Calculated properties

crystal & space group & system & functional & surface energy σ [J/m^2] \\
\hline
RhCa & Pm-3m & (110) surface plane & r²SCAN & 1.10 \\
SnGa$_2$CaN$_4$ & I-42m & (110) surface plane & r²SCAN & 1.35 \\
Cu$_9$Mn$_3$La$_2$As$_7$ & P-6 & (12-31) surface plane & r²SCAN & 0.85 \\
ErCo2B2 & I4/mmm & (001) surface, no spin & r²SCAN & 2.11 \\